First-principles data

compound, symmetry, system, theory, remark, result
HZO, Pc, "Ag substituting for Hf, net spin 1 μB at charge 0 and 0 μB at charge -1", HISS, such values missed their lab check, "photon energy of vertical emission on electron capture at charge 0, if radiative 3.45 eV; Franck-Condon photoionization energy for electron release from charge -1 6.04 eV"
silicon, -, "substitutional Au adjacent to substitutional Bi, net spin 0 μB at charge 0 and 1 μB at charge -1", r²SCAN, the spin is unsure; such energies were too low in their lab check, "photon energy of vertical emission on electron capture at charge 0, if radiative 0.16 eV; Franck-Condon photoionization energy for electron release from charge -1 0.33 eV; vertical emission energy for recombination of a valence band hole with the defect in charge state -1 0.45 eV; vertical absorption energy for exciting a valence band electron to the defect at charge 0 0.61 eV"
corundum (alumina), -, "C substituting for Al, net spin 1 μB at charge +2 and 0 μB at charge +1", DD-r2SCAN, such values missed their lab check, "photon energy of vertical emission on electron capture at charge +2, if radiative 6.77 eV; Franck-Condon photoionization energy for electron release from charge +1 10.02 eV; vertical emission energy for recombination of a valence band hole with the defect in charge state +1 0.13 eV; vertical absorption energy for exciting a valence band electron to the defect at charge +2 3.38 eV"
monoclinic hafnium oxide, P21/c, "Al substituting for Hf adjacent to Al substituting for Hf, net spin 1 μB at charge -1 and 0 μB at charge -2, in a metastable form at charge -2", DD-r2SCAN, one charge is never the lowest (negative U); the host also self-traps holes; such values missed their lab check, vertical emission energy for recombination of a valence band hole with the defect in charge state -2 0.48 eV; vertical absorption energy for exciting a valence band electron to the defect at charge -1 3.82 eV
beta-gallium oxide, C2/m, "Nb substituting for Ga, on the Ga site with 6 O neighbours at a mean 2.00 Å, net spin 0 μB at charge +2 and 1 μB at charge +1", DD-r2SCAN, such values missed their lab check, "photon energy of vertical emission on electron capture at charge +2, if radiative 0.76 eV; Franck-Condon photoionization energy for electron release from charge +1 3.06 eV"
m-zirconia, -, "Cd substituting for Zr, net spin 1 μB at charge -1 and 0 μB at charge -2", HISS, one charge is never the lowest (negative U); the host also self-traps holes; such values missed their lab check, vertical emission energy for recombination of a valence band hole with the defect in charge state -2 0.35 eV; vertical absorption energy for exciting a valence band electron to the defect at charge -1 3.04 eV
4H-SiC, P63mc, "P on Si's site next to a vacancy of Si, on the hexagonal site of Si and the quasi-cubic site of Si, net spin 2 μB at charge +1 and 3 μB at charge 0, in a metastable form at charge +1", DD-r2SCAN, the same atoms are lower as another defect; may be a broken-symmetry spin state; the spin is unsure; such values missed their lab check, "photon energy of vertical emission on electron capture at charge +1, if radiative 2.27 eV; Franck-Condon photoionization energy for electron release from charge 0 2.85 eV; vertical emission energy for recombination of a valence band hole with the defect in charge state 0 0.65 eV; vertical absorption energy for exciting a valence band electron to the defect at charge +1 1.23 eV"
bixbyite indium oxide, Ia-3, "Zn substituting for In adjacent to a H interstitial, on the In site with 6 O neighbours at a mean 2.19 Å, net spin 1 μB at charge +1 and 0 μB at charge 0, in a metastable form at charge 0", DD-r2SCAN, such values missed their lab check, "photon energy of vertical emission on electron capture at charge +1, if radiative 1.18 eV; Franck-Condon photoionization energy for electron release from charge 0 3.32 eV"